Calculated properties

hydroxylated monoclinic HfO2(-111), with 2.3 terminal OH and 2.3 bridging OH per nm², O atom (in C9H17HfN2O3; bonded to H and O, and to Hf of the surface; donating an H bond to O) of the adsorbed product of the step O-Hf(C5H5)(NMe2)2* + O3 → O-Hf(C5H5)(NMe2)(NMeCH2-OOOH)* (earlier: HfCp(NMe2)3 binds at O-H and loses NMe2 as HNMe2), coverage 0.76 per nm²; PBEsol ΔSCF on r²SCAN+rVV10 geometries (remark: not checked against measurements; the product may have lower forms; less sure, as electrons probably drifted into a level that the hole pulls down); core-level O 1s binding-energy shift (relative to O bonded to O in gaseous O3) -3.73 eV
Si (silicon), Au–O complex (Au_Si–O_i), charge -1, Cs symmetry, local vibrational mode: the highest of 2, an asymmetric Si-O-Si stretch; HSE06 at r²SCAN's lattice; harmonic wavenumber (64-site cell, one k-point) 1104 cm-1